DFT results

| compound | space group | system | functional | result |
|---|---|---|---|---|
| TaSi3C3Sn | P3m1 | - | PET-OMAD-S (machine-learned potential) | E_f 0.4 eV per atom |
| Nd2O3 | P-3m1 | (0001) plane strained biaxially by +1.5%, remaining dimensions unchanged | rigid-ion Morse (force field) | energy difference ΔE with respect to the unstrained lattice 5.631 meV atom⁻¹; half-trace of the in-plane stress tensor (compression negative) 3.681 GPa |
| SnAlLa6 | P4/mmm | - | PET-OMat-S (machine-learned potential) | elastic constant C44 26.82 GPa |
| Sn2CdO3 | C2/m | under uniaxial strain of +2.4% in the [010] direction | PBE | me* 0.45 m_0 |